First-principles data

Calculations on arsenic replacing selenium in a sheet of gallium selenide (with 25% arsenic) with PBE+D3 yield a calculated maximum gap around the Fermi energy of 1.091 eV and a calculated energy separation between the highest filled and lowest empty states of 0.000 eV.

With GGA-PBEsol, we obtain for a (110)-oriented film of nickel monoaluminide (thickness ~8 Å, Pt replacing the outermost Al atoms) an electron work function of 5.23 eV.